First-principles data

Compound	System	Theory	Remark	Result
unsupported 8-cation-layer Hf0.5Zr0.5O2 (011) slab cleaved from the monoclinic P21/c phase	Hf and Zr in alternate planes, with 2 × (O replaced by 2 F) on each face per 38 Å² cell	r2SCAN+rVV10	the same calculation in HSE06 missed its lab check; the k-mesh can miss a band edge	ionisation energy (from the bulk band edge, mean of both faces) 9.66 eV
a free-standing (-111) film of 5 cation layers cut from monoclinic (P21/c) HfO2	with 3 H2O taken up on each face per 44 Å² cell	one-shot HSE06 on r2SCAN+rVV10 orbitals and geometries	this method missed its lab check; sensitive to the arrangement of H; the k-mesh can miss a band edge	ionisation energy (from the bulk band edge, mean of both faces) 6.82 eV
unsupported 6-cation-layer ZrO2 (001) slab cleaved from the monoclinic P21/c phase	with 2 × (O added as a peroxide) on each face per 27 Å² cell	HSE06 on r2SCAN+rVV10 geometries	this method missed its lab check; the k-mesh can miss a band edge	ionisation energy (from the bulk band edge, mean of both faces) 9.64 eV
free-standing wurtzite (P6_3mc) AlN(10-10) slab with 4 cation layers	bare	one-shot HSE06 on r2SCAN+rVV10 orbitals and geometries	not checked against measurements; the k-mesh can miss a band edge	ionisation energy (mean of both faces) 6.46 eV; electron affinity (mean of both faces) 2.58 eV; theoretical band gap (counting any surface states) 3.89 eV